DFT results

compound; system; functional; remark; log₁₀ of the forward rate constant kf (s⁻¹) at 200 °C; log₁₀ of the forward rate constant kf (s⁻¹) at 300 °C; log₁₀ of the forward rate constant kf (s⁻¹) at 400 °C; log10 of the reactive uptake coefficient per gas-surface collision at T = 300 °C
AlH2(Me-amd)* → AlH2* + Me-amd* over Cu(111); Me-amd: N,N'-dimethylacetamidinate; harmonic transition-state theory on rev-vdW-DF2; "this method missed its lab check on barriers; DFT didn't follow the whole path"; 6.9; 8.0; 8.8; -1.6